Calculated properties

Calculations on PbSnP2 (P3m1) with B3PW91 yield a theoretical energy band gap of 1.35 eV.